LiNbO2 (P63/mmc), In substituting for Li, 1 in 8 by HSE06 hybrid DFT → calculated widest DOS gap near the Fermi level E$_F$ 1.838 eV, calculated occupied-unoccupied gap 1.838 eV
LiNbO3-type LiO$_3$Ta, Ag substituting for Ta (AgTa), site fraction 1/14 by revM11 (remark: doubtful) → calculated widest DOS gap near the Fermi level E$_F$ 8.003 eV [experimental value: undoped LiO3Ta (R3c): band gap 4.7 eV]
wurtzite-stannite Cu$_2$GeS$_4$Zn, Ti substituting for Cu (TiCu), site fraction 1/8 by HSE06 hybrid DFT → calculated widest DOS gap near the Fermi level E$_F$ 1.217 eV, calculated occupied-unoccupied gap 1.217 eV [experimental value: undoped Cu2GeS4Zn (wurtz-stannite, Pmn21): band gap 2.25 eV (direct)]
HNSr (No. 63) by HSE12 → calculated widest DOS gap near the Fermi level E$_F$ 2.744 eV, calculated occupied-unoccupied gap 2.744 eV